r2SCAN run on TbTi2Ga4 [I4/mmm] finished: total magnetic moment per atom = 1.13 μB per atom
LDA run on KMnCl3 [P4/mbm] (remark: not the ground state) finished: total magnetic moment per atom = 1.00 μB per atom
HISS run on TaCo2Al [Fm-3m], (110) slab, film thickness 8.3 Å finished: total magnetic moment per atom = 0.52 μB per atom
r2SCAN run on RuIr2Co2 [P-3m1], (10-10) slab, film thickness 9.2 Å finished: total magnetic moment per atom = 0.81 μB per atom
r2SCAN run on Y2FeGa6, (111) film, ca. 15 Å thick, in the ordered crystal's own setting, outermost Ga sites occupied by Al finished: total magnetic moment per atom = 0.26 μB per atom
HSE06 run on K2IrCl2Br4 [C2/m], (001) slab, film thickness 11.7 Å finished: total magnetic moment per atom = 0.11 μB per atom
r2SCAN run on MnPt2Zn8 [Immm], (010) slab, film thickness 7.0 Å (remark: not the ground state) finished: total magnetic moment per atom = 0.38 μB per atom
PBEsol run on FeIr4Zn, (110) film, ca. 8 Å thick, outermost iron exchanged for manganese finished: total magnetic moment per atom = 0.42 μB per atom